DFT results

C2H4ClF6OSb (No. 14) by r2SCAN+rVV10 -> ⟨q_Bader⟩(Sb) 3.40 e, ⟨q_Bader⟩(H) 0.16 e, ⟨q_Bader⟩(C) 0.69 e, ⟨q_Bader⟩(O) -1.11 e, ⟨q_Bader⟩(Cl) 0.02 e, ⟨q_Bader⟩(F) -0.72 e
La5CS4 (No. 87) by r2SCAN -> ⟨q_Bader⟩(La) 1.63 e, ⟨q_Bader⟩(C) -2.10 e, ⟨q_Bader⟩(S) -1.51 e
La6ScGe2S14 (No. 143) by r2SCAN -> ⟨q_Bader⟩(La) 1.94 e, ⟨q_Bader⟩(Sc) 1.80 e, ⟨q_Bader⟩(Ge) 1.35 e, ⟨q_Bader⟩(S) -1.15 e
Rb2PaCl6 (No. 164) by r2SCAN+rVV10 -> ⟨q_Bader⟩(Rb) 0.89 e, ⟨q_Bader⟩(Pa) 2.47 e, ⟨q_Bader⟩(Cl) -0.71 e
Li2LaNpO2Se2 (No. 99) by r2SCAN -> ⟨q_Bader⟩(Li) 0.87 e, ⟨q_Bader⟩(La) 2.05 e, ⟨q_Bader⟩(Np) 2.04 e, ⟨q_Bader⟩(O) -1.34 e, ⟨q_Bader⟩(Se) -1.57 e
jacutingaite (HgPt2Se3) by r2SCAN -> ⟨q_Bader⟩(Hg) 0.31 e, ⟨q_Bader⟩(Pt) 0.05 e, ⟨q_Bader⟩(Se) -0.13 e
PrCuGe2 (No. 63) by r2SCAN -> ⟨q_Bader⟩(Pr) 1.52 e, ⟨q_Bader⟩(Cu) -0.29 e, ⟨q_Bader⟩(Ge) -0.61 e
InSn2Bi (No. 123) by r2SCAN+rVV10 -> ⟨q_Bader⟩(In) 0.15 e, ⟨q_Bader⟩(Sn) 0.01 e, ⟨q_Bader⟩(Bi) -0.18 e
Mn5Pt6Cu (No. 71) by r2SCAN -> ⟨q_Bader⟩(Mn) 0.97 e, ⟨q_Bader⟩(Pt) -0.86 e, ⟨q_Bader⟩(Cu) 0.27 e
MgMnCr2Se6 (No. 146) by r2SCAN -> ⟨q_Bader⟩(Mg) 1.67 e, ⟨q_Bader⟩(Mn) 1.19 e, ⟨q_Bader⟩(Cr) 1.26 e, ⟨q_Bader⟩(Se) -0.90 e
Yb2In3Ga (No. 156) by r2SCAN -> ⟨q_Bader⟩(Yb) 1.28 e, ⟨q_Bader⟩(In) -0.61 e, ⟨q_Bader⟩(Ga) -0.72 e
LaAuZn2 (No. 38) by r2SCAN -> ⟨q_Bader⟩(La) 1.48 e, ⟨q_Bader⟩(Au) -1.05 e, ⟨q_Bader⟩(Zn) -0.22 e
glaserite-type Rb3NaRu2O8 by r2SCAN -> ⟨q_Bader⟩(Rb) 0.88 e, ⟨q_Bader⟩(Na) 0.90 e, ⟨q_Bader⟩(Ru) 2.06 e, ⟨q_Bader⟩(O) -0.96 e
Ca2Ir3GaGe4 (P-4m2) by r2SCAN -> ⟨q_Bader⟩(Ca) 1.43 e, ⟨q_Bader⟩(Ir) -1.24 e, ⟨q_Bader⟩(Ga) 0.29 e, ⟨q_Bader⟩(Ge) 0.14 e
VMnRuGe (No. 216) by r2SCAN -> ⟨q_Bader⟩(V) 1.07 e, ⟨q_Bader⟩(Mn) -0.01 e, ⟨q_Bader⟩(Ru) -0.94 e, ⟨q_Bader⟩(Ge) -0.12 e
C17H15N2O3P (No. 2) by r2SCAN+rVV10 -> ⟨q_Bader⟩(C) 0.03 e, ⟨q_Bader⟩(H) 0.14 e, ⟨q_Bader⟩(P) 3.39 e, ⟨q_Bader⟩(O) -1.30 e, ⟨q_Bader⟩(N) -1.02 e
Li2YAtO6 (R-3) by r2SCAN -> ⟨q_Bader⟩(Li) 0.90 e, ⟨q_Bader⟩(Y) 2.32 e, ⟨q_Bader⟩(At) 3.38 e, ⟨q_Bader⟩(O) -1.25 e
LaSc3 (No. 44) by r2SCAN -> ⟨q_Bader⟩(La) -0.28 e
La6SbAs2S3 (No. 12) by r2SCAN+rVV10 -> ⟨q_Bader⟩(La) 1.62 e, ⟨q_Bader⟩(Sb) -1.63 e, ⟨q_Bader⟩(As) -1.77 e, ⟨q_Bader⟩(S) -1.51 e
SrPd6In6 (Immm) by r2SCAN -> ⟨q_Bader⟩(Sr) 1.34 e, ⟨q_Bader⟩(Pd) -0.58 e, ⟨q_Bader⟩(In) 0.36 e
Ca2AlCrO5 (Ima2) by r2SCAN+U -> ⟨q_Bader⟩(Ca) 1.58 e, ⟨q_Bader⟩(Al) 2.55 e, ⟨q_Bader⟩(Cr) 1.85 e, ⟨q_Bader⟩(O) -1.51 e
W3Mo5 (No. 25) by r2SCAN -> ⟨q_Bader⟩(W) -0.08 e, ⟨q_Bader⟩(Mo) 0.05 e
YTa2Fe9 (No. 166) by r2SCAN -> ⟨q_Bader⟩(Y) 1.63 e, ⟨q_Bader⟩(Ta) 0.87 e, ⟨q_Bader⟩(Fe) -0.38 e
Zr6CBr12 (No. 148) by r2SCAN+rVV10 -> ⟨q_Bader⟩(Zr) 1.74 e, ⟨q_Bader⟩(C) -2.52 e, ⟨q_Bader⟩(Br) -0.66 e